Simulation summary

aqueous SiH(NH2)2-H, before any attack on the bond shown by the dash / B3LYP-D4/C-PCM / Si-H distance (bond to the leaving group): 1.483 Å
the reactant complex of the gas-phase ligand exchange SiH2Cl2 + Si(CH3)3(N(CH3)2) → SiHCl2N(CH3)2 + SiH(CH3)3, singlet / ωB97X-D3(BJ) / Si-H distance (bond that the reaction forms): 3.26 Å / Si-H Mayer bond order (bond that the reaction forms): 0.00
intermediate in the aqueous cleavage of the Si-H bond of Si(SiH3)2(OH)-H (a cluster model of silicon) by HF with H3O⁺, 3 further explicit waters, etchant at 1 mol/L, its parts already together, associative path; at this point: adduct / B3LYP-D4/C-PCM / Si-H distance (bond to the leaving group): 1.478 Å / Si-F distance (new bond): 1.717 Å / angle between the new bond and the bond to the leaving group: 98 degrees
first intermediate in the aqueous cleavage of the Si-H bond of Si(OH)-H on an edge of a ten-atom cage cut from silicon and capped with H, as on a (100) face (a cluster model of silicon) by water (helped by NH3), 3 further explicit waters, etchant at 1 mol/L, associative path; at this point: adduct / B3LYP-D4/C-PCM / Si-H distance (bond to the leaving group): 1.497 Å
the gas-phase insertion SiH(N(CH3)2)3 + SiCl2 → CH3N(CH3)Si(N(CH3)2)(SiHCl2)N(CH3)CH3 / ωB97X-D3(BJ) / Si-H distance (broken bond, in the product): 3.34 Å / Si-H Mayer bond order (broken bond, in the product): 0.00 / Si-Si distance (new bond in the product): 2.34 Å / Si-Si Mayer bond order (new bond in the product): 0.89 / Si-H distance (new bond in the product): 1.48 Å / Si-H Mayer bond order (new bond in the product): 0.93
first transition state in the aqueous cleavage of the Si-H bond of SiH2(OH)-H by HF, 3 further explicit waters, etchant at 1 mol/L, associative path; at this point: Si-F forms and 2 H transfers / B3LYP-D4/C-PCM / Si-H distance (bond to the leaving group): 1.485 Å / magnitude of the imaginary frequency: 569 cm-1 / Si-F distance (forming bond): 1.918 Å / angle between the forming bond and the bond to the leaving group: 88 degrees
the gas-phase ligand exchange SiHCl3 + GeH4 → SiH2Cl2 + GeH3Cl / ωB97X-D3(BJ) / Si-H distance (new bond in the first product): 1.47 Å / Si-H Mayer bond order (new bond in the first product): 0.94 / Hirshfeld charge on the Si in the first product: 0.35 e / Ge-Cl distance (new bond in the second product): 2.15 Å / Ge-Cl Mayer bond order (new bond in the second product): 1.01 / Hirshfeld charge on the Ge in the second product: 0.33 e
second transition state in the aqueous oxidation of the Si-H bond of SiH2(NH2)-H (a cluster model of hydrogen-rich nitride or polysilazane) by HO2⁻, 3 further explicit waters, etchant at 1 mol/L, multistep oxidation; at this point: H transfer / B3LYP-D4/C-PCM / Si-H distance (bond to the leaving group): 1.492 Å / magnitude of the imaginary frequency: 994 cm-1
third transition state in the aqueous cleavage of the Si-H bond of SiH2(NH2)-H (a cluster model of hydrogen-rich nitride or polysilazane) by HF2⁻, 3 further explicit waters, etchant at 1 mol/L, associative path; at this point: Si-H breaks / B3LYP-D4/C-PCM / Si-H distance (bond to the leaving group): 2.585 Å / magnitude of the imaginary frequency: 300 cm-1
protolytic elimination of HF from SiHF$_{3}$ + H$_{2}$ to form SiH$_{2}$F$_{2}$ in the gas phase / ωB97X-D3(BJ) / Si-H distance (new bond in the first product): 1.47 Å / Si-H Mayer bond order (new bond in the first product): 0.95 / Hirshfeld charge on the Si in the first product: 0.53 e / H-F distance (new bond in the second product): 0.93 Å / H-F Mayer bond order (new bond in the second product): 0.97
the second transition state in the aqueous cleavage of the Si-H bond of SiF3-H by HF with H3O⁺, 3 further explicit waters, etchant at 1 mol/L, its parts already together, associative path; at this point: Si-H breaks and H transfer / B3LYP-D4/C-PCM / Si-H distance (bond to the leaving group): 1.637 Å / magnitude of the imaginary frequency: 569 cm-1
the gas-phase oxidative addition Rh(MeCp) + SiH4 → RhH(MeCp)(SiH3) / ωB97X-D3(BJ) (remark: a species has a lower isomer) / Si-H distance (broken bond, in the product): 2.24 Å / Si-H Mayer bond order (broken bond, in the product): 0.17 / Rh-Si distance (new bond in the product): 2.30 Å / Rh-Si Mayer bond order (new bond in the product): 0.92 / Rh-H distance (new bond in the product): 1.57 Å / Rh-H Mayer bond order (new bond in the product): 0.77